DFT results

With r²SCAN+D3(BJ), we obtain for the (100) surface of CsSrCl3 (P4/mbm) (7.8 Å film) a CBM depth below vacuum of 1.44 eV.

With TPSS, we obtain for the Ga₂Al₃P₅ (112̄0) surface (R3m) (7.7 Å thick film) a CBM depth below vacuum of 4.23 eV.

With SCAN+rVV10, we obtain for the Ag₂TlAsS₄ (0 1 0) surface (I222) (16.9 Å thick film) (remark: doubtful: the cells may differ in a second way, such as a distortion that only some of them made, so their differences needn't come from the stated change) a CBM depth below vacuum of 4.34 eV.

With hybrid DFT (HSE06), we obtain for a (010) slab of Ba₃SnCl₂ (~10 Å thick, indexed on the ordered crystal's axes, outermost Ba replaced by Ca) a CBM depth below vacuum of 2.72 eV.

Calculations on the BaCu₂Se₂ (112̄0) surface (P3̄m1) (10.4 Å thick film) with HISS+SOC yield a CBM depth below vacuum of 2.05 eV.

Calculations on a (10-10) film of Na3Sr3Sb2Bi (about 14 Å thick (on the ordered crystal's own axes), with Ba for the outermost Sr) with HISS yield a CBM depth below vacuum of 1.66 eV.

With DFT (LDA), we obtain for the RbKMgH₄ (1 0 0) surface (I4mm) (6.1 Å thick film) a CBM depth below vacuum of 1.01 eV.

With DFT (PBEsol), we obtain for the (001) surface of Cd2SiO4 (Fddd) (14.8 Å film) a CBM depth below vacuum of 5.43 eV.

With HSE12s, we obtain for the Al₃As₂Sb (101̄0) surface (P6₃mc) (7.1 Å thick film) a CBM depth below vacuum of 3.72 eV.

With DFT (PBEsol), we obtain for an isolated sheet of In₈Te₂Se₃S₃ (remark: doubtful) a CBM depth below vacuum of 4.24 eV.

Calculations on the (11-20) surface of KTlI2 (R-3m) (12.3 Å film) with mTASK yield a CBM depth below vacuum of 0.41 eV.

With DFT (r2SCAN), we obtain for the Lu₂O₂Se (112̄0) surface (P6₃/mmc) (5.6 Å thick film) a CBM depth below vacuum of 2.81 eV.

Calculations on the MgCd₄Se₅ (1 0 0) surface (I4̄) (14.4 Å thick film) with r²SCAN+D3(BJ) yield a CBM depth below vacuum of 4.78 eV.

With rev-vdW-DF2, we obtain for the Lu₂ZrO₅ (0 1 0) surface (Cmcm) (10.9 Å thick film) a CBM depth below vacuum of 3.64 eV.

Calculations on the (110) surface of BeCdSe2 (I-42d) (4.0 Å film) with DFT (PBEsol) yield a CBM depth below vacuum of 3.50 eV.

With hybrid DFT (HSE06), we obtain for the wurtsalt ZnZrN₂ (112̄0) surface (6.5 Å thick film) a CBM depth below vacuum of 1.67 eV.

Calculations on the SrSiV₂O₈ (101̄0) surface (P3̄) (9.2 Å thick film) with DFT (PBEsol) yield a CBM depth below vacuum of 5.63 eV.

With vdW-DF-cx, we obtain for a (001) film of SrCo4Ge6 (about 8 Å thick (on the ordered crystal's own axes), with Si for the outermost Ge) a CBM depth below vacuum of 4.29 eV.

Calculations on the K₂UO₄ (0 0 1) surface (I4/mmm) (13.2 Å thick film) with hybrid DFT (HSE06) yield a CBM depth below vacuum of 0.79 eV.

With hybrid DFT (HSE06), we obtain for the Pb₅Se₄Te (1 0 0) surface (Immm) (8.7 Å thick film) a CBM depth below vacuum of 3.43 eV.

With DFT (PBEsol), we obtain for the BiAlO₃ (0 0 1) surface (Pcca) (19.6 Å thick film) a CBM depth below vacuum of 3.99 eV.

Calculations on a (100) slab of Cd₃Zn₂S₅ (thickness ≈ 8 Å, indexed as {110} in the underlying cubic cell) with DFT (r2SCAN) yield a CBM depth below vacuum of 3.89 eV.

Calculations on the CaIrO3-type MgSiO₃ (1 1 0) surface (10.3 Å thick film) with HISS yield a CBM depth below vacuum of 1.65 eV.

With r²SCAN+D3(BJ)-ATM, we obtain for the BaMgBiF (1 0 0) surface (P4/nmm) (13.9 Å thick film) a CBM depth below vacuum of 2.13 eV.

With HSE12s+SOC, we obtain for an isolated sheet of CoI₃ (R3̄) (3 layers thick) a CBM depth below vacuum of 4.19 eV.

Calculations on an isolated sheet of SiSe₂ (P4̄m2) (2 layers thick) with r²SCAN+D3(BJ) yield a CBM depth below vacuum of 3.65 eV.

With HLE16, we obtain for a (001) slab of LuVO₄ (~8 Å thick, indexed on the ordered crystal's axes, outermost O replaced by S) a CBM depth below vacuum of 7.55 eV.

Calculations on the Ga₄AlAs₃Sb₂ (112̄0) surface (R3m) (8.3 Å thick film) with DFT (PBEsol) yield a CBM depth below vacuum of 4.10 eV.

Calculations on an isolated sheet of CaSn₂O₃ (Pnma) (1 ML) with MS0 yield a CBM depth below vacuum of 2.67 eV.

With hybrid DFT (HSE06), we obtain for the Cs₂CdGeTe₄ (1 0 0) surface (I4̄2m) (4.5 Å thick film) a CBM depth below vacuum of 3.24 eV.

With HSE12s, we obtain for the VSiSb (1 0 0) surface (P4/nmm) (3.5 Å thick film) a CBM depth below vacuum of 4.15 eV.

Calculations on the Rb₂NaP (101̄0) surface (P6₃/mmc) (9.1 Å thick film) with DFT (r2SCAN) yield a CBM depth below vacuum of 1.99 eV.